First-principles data

wurtzite AlN [P63mc], O on N's site next to O on N's site, charge 0, atom: O with 3 Al at 1.80 to 1.82 Å, part of the defect by HSE06 ΔSCF on r²SCAN geometries (remark: such values missed their lab check) -> O 1s binding energy minus that of oxygen substituting for nitrogen in charge state +1 -2.46 eV
amorphous oxide of In and Zn in the atomic ratio 1:1, O atom (neighbours Zn at 1.95 Å (which has 5 O), Zn at 1.98 Å (4 O), Zn at 2.07 Å (5 O), In at 2.24 Å (6 O)), pristine structure from quench run 2 by HSE06 ΔSCF on r²SCAN geometries (remark: not checked against measurements; a learned potential made the glass) -> oxygen 1s core-level binding energy minus its mean value in the film without defects -0.36 eV
monoclinic HfO2(-111) hydroxylated to 2.3 bridged and 2.3 terminal OH groups/nm², O atom (bonded to C, and to Hf of the surface) of intact adsorbed CF3COOH, adsorbed at a surface density of 0.76 × 10¹⁴ per cm² by PBEsol ΔSCF on r²SCAN+rVV10 geometries (remark: not checked against measurements; at best metastable, as a reacted form is lower; a bond of the surface opens) -> O 1s XPS chemical shift referenced to the O atom bonded to C in the free CF3COOH molecule -3.11 eV
amorphous phase of InGaZnO4 (3 K/ps quench), O atom (neighbours Zn at 1.90 Å (which has 5 O), Zn at 2.00 Å (4 O), In at 2.13 Å (5 O); 2.42 Å from the defect) at an O vacancy holding one H (charge -1; as H on metal; the missing O was bonded to 2 Ga and 1 Zn; nearest metals Zn at 1.4 Å, Ga at 1.4 Å, Ga at 2.0 Å, Zn at 3.4 Å and Zn at 3.7 Å) by LAK ΔSCF on r²SCAN geometries (remark: not checked against measurements; a learned potential made the glass; it may ionize in a larger cell; metals trap two of the electrons, and in HSE06 such forms are almost never as stable as charge +1; without the cell's charged background, about 0.2 eV higher per unit of positive charge) -> oxygen 1s core-level binding energy minus its mean value in the film without defects -1.19 eV
bare alpha-Al2O3 (0001), O atom (bonded to C, and to Al of the surface; accepting an H bond from O) of intact adsorbed hexafluoroacetylacetone (enol), adsorbed at a surface density of 0.73 × 10¹⁴ per cm² by r²SCAN ΔSCF on r²SCAN+rVV10 geometries (remark: not checked against measurements; at best metastable, as a reacted form is lower; a bond of the surface opens) -> core-level O 1s binding-energy shift (relative to O bonded to C in gaseous Hhfac) -1.51 eV, initial-state part of the O 1s shift (relative to O bonded to C in gaseous Hhfac) -0.96 eV, final-state (screening) part of the O 1s shift (relative to O bonded to C in gaseous Hhfac) -0.55 eV
pristine monoclinic ZrO2(-111), O atom (in HO2; bonded to O, and to 2 Zr of the surface) of reacted H2O2 (split into HO2 (on Zr) and H (on O)), adsorbed at a surface density of 0.75 × 10¹⁴ per cm² by PBEsol ΔSCF on r²SCAN+rVV10 geometries (remark: not checked against measurements; other products may be lower; less sure, as electrons probably drifted into a level that the hole pulls down) -> shift in oxygen 1s binding energy from that of oxygen bonded to hydrogen and oxygen in H2O2 vapor -3.70 eV
alpha-quartz SiO2 [P3221], Ge on Si's site next to Ge on Si's site, charge 0, atom: O with 2 Ge at 1.74 Å, 1.7 Å from the defect by HSE06 ΔSCF on r²SCAN geometries (remark: such values missed their lab check) -> ΔEB(O 1s) relative to the perfect crystal -0.25 eV
Al2O3 on InGaZn4O7 (both amorphous), O atom (bonded to 3 Al at 1.82 to 1.96 Å; 4.5 Å from the defect's centre; 5.3 Å into the amorphous Al2O3 from the interface) at an O vacancy (charge 0; 5.1 Å into the amorphous Al2O3 from the interface) in a stack by r²SCAN ΔSCF on HSE06 geometries (remark: atoms' shifts narrowly missed their lab check; one small model of the interface) -> O 1s chemical shift relative to the same atom in the absence of the defect -0.03 eV
HfO2/SiO2 on Si(001), O atom (bonded to 2 Si at 1.64 to 1.66 Å with an angle of 140°; 5.8 Å from the defect's centre; 1.0 Å into the amorphous SiO2 from the Si/SiO2 interface at the channel's upper face) at interstitial H (charge +1; 0.9 Å into the Si from the Si/SiO2 interface at the channel's upper face) in a stack by r²SCAN ΔSCF on HSE06 geometries (remark: atoms' shifts narrowly missed their lab check; one small model of the interface) -> O 1s core-electron binding energy (CEBE) minus its mean inside the amorphous SiO2 on the channel's top face without the defect -0.44 eV
hydroxylated wurtzite ZnO(0001), with 5.6 bridging OH per nm², O atom (in C2F3O2; bonded to C, and to Zn of the surface; one of 2 alike) of the adsorbed product of the step OH* + CF3COOH → O2CCF3* + H2O, coverage 0.92 per nm² by r²SCAN ΔSCF on r²SCAN+rVV10 geometries (remark: not checked against measurements; the slab has an unscreened polarization field; the product may have lower forms) -> O 1s XPS chemical shift referenced to the O atom bonded to C in the free CF3COOH molecule -3.75 eV, initial-state contribution to the O 1s core-level shift relative to O bonded to C in gas-phase CF3COOH -1.78 eV, electronic relaxation part of the oxygen 1s XPS shift, referenced to O attached to C in CF3COOH vapour -1.97 eV
interface model of monoclinic HfO2(001) on a-SiO2, O atom (bonded to 3 Si at 1.77 to 1.81 Å; 4.0 Å from the defect's centre; 4.0 Å into the amorphous SiO2 from the interface) at an O vacancy (charge +2; 3.5 Å into the amorphous SiO2 from the interface) in a stack by r²SCAN ΔSCF on HSE06 geometries (remark: atoms' shifts narrowly missed their lab check; one small model of the interface; includes a wider rearrangement of the stack; atoms move off their sites; includes this model's interface dipole; not converged with the cell's size) -> ΔEB(O 1s) relative to the average inside defect-free monoclinic HfO2 4.31 eV
a-HfO2 on monolayer MoS2, O atom (bonded to 3 Hf at 2.00 to 2.30 Å; 3.5 Å from the defect's centre; 6.7 Å into the amorphous HfO2 from the interface) at an O vacancy (charge +2; 6.1 Å into the amorphous HfO2 from the interface) in a stack by PBEsol ΔSCF on HSE06+D3(BJ) geometries (remark: atoms' shifts narrowly missed their lab check; one small model of the interface; includes a wider rearrangement of the stack) -> O 1s chemical shift relative to the same atom in the absence of the defect 0.83 eV, O 1s binding-energy shift excluding final-state screening, vs. the same atom with no defect 0.80 eV, final-state (screening) contribution to the O 1s binding energy shift relative to the same atom in the defect-free structure 0.03 eV
bare (111)-oriented copper surface, O atom (bonded to N) of intact adsorbed NO, adsorbed at a surface density of 1.14 × 10¹⁴ per cm² by PBEsol ΔSCF on r²SCAN+rVV10 geometries (remark: not checked against measurements) -> XPS chemical shift of O 1s vs. O bonded to 2 H in H2O(g) (adsorbate-free surface work function added) -4.24 eV
amorphous In2O3, O atom (of a hydroxyl; neighbours In at 2.23 Å (which has 6 O), In at 2.28 Å (6 O), In at 2.38 Å (6 O), In at 2.58 Å (6 O); H at 0.970 Å; 0.97 Å from the defect) at interstitial H (charge +1; as a hydroxyl; nearest metals In at 2.5 Å, In at 2.5 Å, In at 2.6 Å, In at 2.7 Å and In at 2.8 Å) by r²SCAN ΔSCF (remark: a learned potential made the glass; without the cell's charged background, about 0.2 eV higher per unit of positive charge) -> oxygen 1s core-level binding energy minus its mean value in the film without defects 1.54 eV
a-In–Ga–Zn–O with cation ratio In:Ga:Zn = 5:1:3, O atom (neighbours Zn at 1.97 Å (which has 4 O), Zn at 2.03 Å (4 O), In at 2.14 Å (5 O), In at 2.19 Å (5 O)), pristine structure from quench run 3 by r²SCAN ΔSCF (remark: not checked against measurements; a learned potential made the glass) -> oxygen 1s core-level binding energy minus its mean value in the film without defects 0.09 eV
amorphous oxide of Ga and Zn in the atomic ratio 5:1, O atom (of a hydroxyl; neighbours Zn at 1.95 Å (which has 5 O), Ga at 1.96 Å (5 O); H at 0.969 Å; 0.97 Å from the defect) at interstitial H (charge -1; as a hydroxyl; nearest metals Zn at 2.4 Å, Ga at 2.4 Å, Ga at 2.9 Å, Ga at 3.1 Å and Ga at 3.6 Å) by r²SCAN ΔSCF (remark: a learned potential made the glass; metals trap two of the electrons, and in HSE06 such forms are almost never as stable as charge +1; includes a lasting rearrangement of the glass; without the cell's charged background, about 0.2 eV higher per unit of positive charge) -> oxygen 1s core-level binding energy minus its mean value in the film without defects 0.36 eV
monoclinic HfO2(010) between Pt(111) electrodes, O atom (bonded to 4 Hf at 2.07 to 2.33 Å; 4.1 Å into the monoclinic HfO2(010) from the electrode's outer plane) in a stack by PBEsol ΔSCF on r²SCAN geometries (remark: atoms' shifts narrowly missed their lab check; one small model of the interface; the shift's zero is unsure by a few tenths of an eV) -> O 1s binding energy shift relative to the average in monoclinic HfO2(010) at 3 to 5.5 Å from the metal 0.27 eV, initial-state contribution to the O 1s core-level shift relative to the mean line position 3 to 5.5 Å from the metal in monoclinic HfO2(010) 0.25 eV, O 1s binding-energy shift due to final-state screening, relative to the mean line in the monoclinic HfO2(010) at distances of 3 to 5.5 Å from the metal 0.02 eV
orthorhombic Hf0.5Zr0.5O2(100) on amorphous Al2O3, O atom (bonded to 2 Hf at 2.08 to 2.22 Å and 2 Zr at 2.10 to 2.44 Å; 2.8 Å into the orthorhombic Hf0.5Zr0.5O2 from the interface) in a stack by r²SCAN ΔSCF on HSE06 geometries (remark: atoms' shifts narrowly missed their lab check; one small model of the interface; the alloy is an ordered stand-in) -> O 1s BE shift (vs. mean line inside orthorhombic Hf0.5Zr0.5O2) 0.03 eV
amorphous oxide of In and Ga in the atomic ratio 1:5, O atom (of a hydroxyl; neighbours Ga at 1.89 Å (which has 4 O), Ga at 2.00 Å (5 O); H at 0.967 Å; 0.97 Å from the defect) at interstitial H (charge +1; as a hydroxyl; nearest metals Ga at 2.5 Å, Ga at 2.5 Å, Ga at 2.7 Å, Ga at 2.8 Å and Ga at 3.1 Å) by LAK ΔSCF on r²SCAN geometries (remark: a learned potential made the glass; without the cell's charged background, about 0.2 eV higher per unit of positive charge) -> oxygen 1s core-level binding energy minus its mean value in the film without defects 1.82 eV
SiO2 on (001) silicon (model 2), O atom (bonded to 2 Si at 1.62 to 1.63 Å with an angle of 139°; 3.3 Å from the defect's centre; 1.6 Å into the amorphous SiO2 from the interface) at a Si dangling bond (backed by three Si, a centre of the Pb family) (charge 0; spin moment 1 μB; 1.3 Å into the Si from the interface) in a stack by PBEsol ΔSCF on HSE06 geometries (remark: atoms' shifts narrowly missed their lab check; one small model of the interface; the mean of any spin-split line) -> ΔBE(O 1s) vs. the interior mean of defect-free amorphous SiO2 -0.69 eV
amorphous In-Ga-Zn oxide (In:Ga:Zn = 3:1:1), O atom (neighbours Zn at 1.92 Å (which has 4 O), Zn at 1.94 Å (4 O), Zn at 1.96 Å (4 O), In at 2.17 Å (6 O); 2.98 Å from the defect) at an O vacancy (charge 0; the missing O was bonded to 2 In and 2 Zn; nearest metals In at 1.7 Å, Zn at 2.1 Å, In at 2.2 Å, Zn at 2.6 Å and Ga at 3.2 Å) by HSE06 ΔSCF on r²SCAN geometries (remark: not checked against measurements; a learned potential made the glass) -> oxygen 1s core-level binding energy minus its mean value in the film without defects 0.10 eV
amorphous Ga2O3, O atom (neighbours Ga at 1.95 Å (which has 4 O), Ga at 1.95 Å (3 O), Ga at 1.96 Å (5 O); 2.04 Å from the defect) at an O vacancy holding one H (charge -1; as H on metal; the missing O was bonded to 3 Ga; nearest metals Ga at 1.7 Å, Ga at 1.8 Å, Ga at 2.5 Å, Ga at 3.0 Å and Ga at 3.7 Å) by r²SCAN ΔSCF (remark: not checked against measurements; a learned potential made the glass; metals trap two of the electrons, and in HSE06 such forms are almost never as stable as charge +1; without the cell's charged background, about 0.2 eV higher per unit of positive charge) -> oxygen 1s core-level binding energy minus its mean value in the film without defects -0.37 eV
A-La2O3, H_i–V_La pair, charge -2, atom: O with 1 H at 0.97 Å and 3 La at 2.52 to 2.55 Å, 1.0 Å from the defect by PBEsol ΔSCF on r²SCAN geometries (remark: such values missed their lab check) -> O 1s XPS chemical shift vs. the equivalent site in the defect-free crystal 1.66 eV, ΔEB(O 1s) relative to the perfect-crystal O site average 1.79 eV
Mo(110), with half a layer of O in threefold hollows (2×1), O atom (in C5MoO5; bonded to C; 3.6 Å above the adsorbate-free surface's top heavy atom; one of 2 alike) of reacted Mo(CO)6 (split into C5MoO5 (on Mo and O) and CO (on Mo)), coverage 0.89 per nm² by r²SCAN ΔSCF on r²SCAN+rVV10 geometries (remark: not checked against measurements; other products may be lower) -> chemical shift ΔEb of the O 1s photoelectron line against C-bonded O in Mo hexacarbonyl vapour, on adding the substrate's work function before adsorption -1.97 eV, initial-state part of the O 1s shift (relative to O bonded to C in gaseous hexacarbonylmolybdenum, after adding the adsorbate-free surface's work function) 0.40 eV, final-state (screening) part of the O 1s shift (relative to O bonded to C in gaseous hexacarbonylmolybdenum, after adding the adsorbate-free surface's work function) -2.37 eV